| crystal | space group | system | functional | result |
|---|---|---|---|---|
| Pd2GeSi | P2_1, no. 4 | - | PBEsol | density of states within about 0.2 eV of the Fermi level 0.295 states/eV per atom |
| SnSiC2 | P-4m2 | +1% biaxial strain in the (100) plane, other dimensions held | PBEsol | energy relative to the unstrained cell 3.389 meV/atom; mean in-plane stress, positive in tension 4.254 GPa |